Task: estimate the HSE result for Bi3O4Se2Y (space group Amm2, orthorhombic).
Answer: energy relative to the composition-weighted average of Bi2O2Se and Y2O2Se in their I4/mmm forms 0.314 meV/atom

Task: estimate the LDA result for BiO4Se2Y3 (space group Amm2, orthorhombic) (remark: doubtful: it includes the strain energy of another functional's geometry).
Answer: energy relative to the composition-weighted average of Bi2O2Se and Y2O2Se in their I4/mmm forms 12.13 meV/atom